{"compound": "NbMo₂CrN₄", "space_group": "P3m1, #156", "system": "boron dopant on a nitrogen site (B_N) (next to 6 Mo), 1-in-16 replacement", "method": "DFT (LDA)", "remark": "doubtful: it includes the strain energy of another functional's geometry", "energy of substitution [eV]": 1.00}
{"compound": "Y3N2", "space_group": "R-3m", "system": "neutral N interstitial, 35-atom cell", "method": "DFT (LDA)", "electronic DOS in a window of about ±0.4 eV centered on the Fermi energy [states/eV per atom]": 0.534}
{"compound": "Sc₃BiC", "space_group": "R-3m, #166", "method": "DFT-PBEsol", "atomic volume [Å^3/atom]": 18.4}
{"compound": "ordered In₀.₆Al₀.₄As₀.₂Sb₀.₈(100) slab", "space_group": "C2, #5", "system": "thickness t = 9.9 Å", "method": "DFT-HSE06", "E_vac − E_VBM [eV]": 5.11}
{"compound": "niobium gallium carbide (Nb₂GaC)", "space_group": "R-3m, #166", "system": "(11-20)-oriented surface, thickness t = 4.7 Å", "method": "r²SCAN+D3(BJ)-ATM", "remark": "doubtful: it includes the strain energy of another functional's geometry", "specific surface energy [J m⁻²]": 2.62}
{"compound": "MgPt₇", "space_group": "Fm-3m, #225", "system": "iron dopant on a platinum site (Fe_Pt) (next to 12 Pt), with 14.3% iron", "method": "TM", "electronic DOS in a window of about ±0.4 eV centered on the Fermi energy [states/eV per atom]": 0.812, "spin polarisation near the Fermi level [%]": -8.36, "total magnetic moment per cell [μ_B]": 4.359, "largest atomic spin magnetic moment [μ_B]": 3.322}
{"compound": "La₂RhBi₄", "space_group": "P-4m2, #115", "system": "silicon dopant on a bismuth site (Si_Bi) (site 2 of 3), 1-in-16 replacement", "method": "TM", "remark": "doubtful: it includes the strain energy of another functional's geometry", "energy of substitution [eV]": 1.35}
{"compound": "Ba₂CuSi₂O₇", "space_group": "P-42₁m, #113", "method": "DFT-PBEsol", "Voigt–Reuss–Hill shear modulus [GPa]": 40.61, "polycrystalline Young's modulus (Hill) [GPa]": 106.0, "single-crystal elastic constant C11 [GPa]": 159.6, "single-crystal elastic constant C12 [GPa]": 77.76, "single-crystal elastic constant C13 [GPa]": 60.62, "single-crystal elastic constant C33 [GPa]": 116.5}
{"compound": "Ti₇WCu₈", "space_group": "Amm2, #38", "system": "neutral vacant titanium site (Va_Ti) (site 5 of 5), calculated in a cell of 32 atoms", "method": "DFT-PBEsol", "electronic DOS in a window of about ±0.4 eV centered on the Fermi energy [states/eV per atom]": 0.646}
{"compound": "HfPtSi", "space_group": "Pnma, #62", "method": "HISS", "calculated HOMO-LUMO energy gap ΔEHL [eV]": 0.000}
{"compound": "Ni₃In₄(110) slab", "space_group": "C2/m, #12", "system": "thickness t = 3.9 Å", "method": "HISS", "remark": "doubtful", "electronic DOS in a window of about ±0.2 eV centered on the Fermi energy [states/eV per atom]": 0.391}
{"compound": "La2Pt3Ga4Al", "space_group": "P-4m2", "method": "DFT-PBEsol", "electronic DOS in a window of about ±0.4 eV centered on the Fermi energy [states/eV per atom]": 0.576}